First-principles data

amorphous phase of In-Ga-Zn-O with 2:3:1 cation stoichiometry, O atom (bonded to 2 In, 1 Ga and 1 Zn at 1.82 to 2.47 Å), undefected host, quenched structure no. 6
functional: r2SCAN with semicore states
remark: such values missed their lab check; a learned potential made the glass; the sign means little, as η is near 1
quadrupole coupling C_Q of ¹⁷O: 2.87 MHz

BAs (space group F-43m) doped with C to 2.3×10²¹ cm⁻³ (6.25% substitution of As), periodically doped with neutral impurities, r2SCAN cell parameters from before doping, excluding SOC
functional: DFT (r2SCAN)
remark: not checked against measurements
shift of the valence band edge on doping (aligned at the host's cores): 0.118 eV
spectral weight kept by the valence band edge: 95 %
share of the valence band edge on C: 3.7 %
shift of the conduction band edge on doping (aligned at the host's cores): 0.123 eV
spectral weight kept by the conduction band edge: 98 %
share of the conduction band edge on C: 0.6 %